First-principles data

| Crystal | Symmetry | System | Method | Result |
|---|---|---|---|---|
| Sc2Se | P4/nmm, tetragonal | - | HSE | lowest optical phonon frequency at Γ (imaginary shown as negative) 95.44 cm⁻¹ |
| Pd2AuIn4 | C2/m, monoclinic | +1.5% shear deformation between [010] and [001] | MACE-MPA-0 (machine-learned potential) | lowest optical phonon frequency at Γ (imaginary shown as negative) 51.33 cm⁻¹ |
| NaInF2Cl2 | P4/mmm, tetragonal | - | GGA-PBEsol | lowest optical phonon frequency at Γ (imaginary shown as negative) -61.34 cm⁻¹; average electronic part of the relative permittivity 2.590; optical absorption threshold at 10 per micron 4.437 eV; power reflection coefficient at 589 nm 6.833 %; index of refraction at 589 nm 1.708; extinction coefficient κ (λ = 589 nm) 0.000 |
| NbNi4Ga | C2/m | - | r²SCAN | lowest optical phonon frequency at Γ (imaginary shown as negative) 116.6 cm⁻¹ |
| stannite Cu2CdSnSe4 | - | (100) in-plane biaxial strain of -2.4% | GGA-PBEsol | lowest optical phonon frequency at Γ (imaginary shown as negative) 38.66 cm⁻¹ |
| Mg4HgSTe4 | R3m, rhombohedral | using the Cd4HgSTe4 cell parameters | GGA-PBEsol | lowest optical phonon frequency at Γ (imaginary shown as negative) 20.02 cm⁻¹ |
| CaV2PdO8 | P-3 | on the lattice of BaV2PdO8 | r²SCAN | lowest optical phonon frequency at Γ (imaginary shown as negative) -116.6 cm⁻¹; average electronic part of the relative permittivity 5.301; directionally averaged long-wavelength refractive index 2.302; birefringence (n_e − n_o) -0.240 |
| InGa3Al2Sb6 | P3m1, trigonal | - | r²SCAN | lowest optical phonon frequency at Γ (imaginary shown as negative) 27.76 cm⁻¹; mean κ_lat (T = 300 K) 15.75 W/m·K; κ_L (⊥ c, 300 K) 18.75 W/m·K; isotopically pure lattice thermal conductivity κ_pure at 300 K, averaged over x, y and z 15.99 W/m·K |